According to DFT (r2SCAN), InAg5Mg4 in P4/mmm, No. 123 (remark: metallic, and in good metals electrons carry most of the heat) has a bulk modulus divided by modulus of rigidity of 2.61, a speed of longitudinal sound waves of 3.99 km/s, a transverse sound velocity of 2.01 km/s, a v_m of 2.25 km/s, a Debye temperature of 254 K and a minimal lattice thermal conductivity (k_min) of 0.64 W/mK.
According to r2SCAN+SOC, CsSbO2 in C2/c, No. 15 has a valence-band spin-splitting energy of 0.00 meV, a spin-splitting coefficient α_VB of 0.00 eV Å, a conduction-band spin splitting of 0.00 meV and a conduction-band spin-splitting coefficient α of 0.00 eV Å.
At the r2SCAN+U level, UHoCa2O6 in R3, No. 146 (remark: 4f levels left out) shows a distance to the convex hull of 2 meV atom⁻¹, a density of 6.59 g/cm3 and a net magnetisation without the 4f contribution of 1 μB per formula unit.
At the DFT (r2SCAN) level, V3Th2KO12 in C2/c, No. 15 shows a magnitude of e²qQ/h at the Th site of 2895 MHz and a max. NQR freq. (Th) of 830 MHz.